Simulation summary

tetragonal Cu2Ni5W (I4/mmm, No. 139)
functional: r2SCAN meta-GGA
absorption of a small sphere in water (400 to 700 nm): 9.9 μm²/μm³
absorption of a small sphere in water (700 to 1350 nm): 2.6 μm²/μm³

tetragonal Ga4Pt3IrSr2 (P-4m2, No. 115)
functional: r2SCAN meta-GGA
absorption of a small sphere in water (400 to 700 nm): 23 μm²/μm³
absorption of a small sphere in water (700 to 1350 nm): 5.0 μm²/μm³

trigonal Al2Pt2MgCa (P-3m1, No. 164)
functional: r2SCAN meta-GGA
absorption of a small sphere in water (400 to 700 nm): 28 μm²/μm³
absorption of a small sphere in water (700 to 1350 nm): 4.6 μm²/μm³

tetragonal ZnPt9Pd2 (P4/mmm, No. 123)
functional: r2SCAN meta-GGA
absorption of a small sphere in water (400 to 700 nm): 13 μm²/μm³
absorption of a small sphere in water (700 to 1350 nm): 2.1 μm²/μm³